Simulation summary

| Crystal | System | Theory | Remark | ¹³⁹La Fermi contact hyperfine coupling [MHz] | Lanthanum-139 axial hyperfine parameter b (with A∥ = a + 2b) [MHz] |
|---|---|---|---|---|---|
| hexagonal La2O3 | pair made of a native O interstitial and substitutional Hf on the La site, charge +2, spin 1/2, about C1 symmetry, nucleus: La with 7 O at 2.35 to 2.75 Å, 2.75 Å from the atom with the most spin | r²SCAN on HSE06 geometries | the isotropic part lacks core polarization | -25.4 | -1.45 |